formula, case, theory, remark, jump barrier into an adjacent nickel vacancy [eV]
Pd substituting for Ni in amorphous Ni₅₅W₄₅, unweighted average over sites, RPBE on r2SCAN geometries, not checked against measurements; a learned potential made the glass; some hops end in hardly any well; only 2 sites gave a value; sites were chosen for an easy hop of the host's atom, 0.89